DFT results

Formula & Symmetry & Case & Method & Remark & Diffusion activation energy at constant vacancy concentration [eV] \\
\hline
IrSi & Pnma & Mo migration by the vacancy mechanism, on Ir's site, paired with a vacancy of Ir, axes b < a < c & RPBE on r2SCAN geometries & the same calculation in r2SCAN missed its lab check; an upper bound & 2.46 \\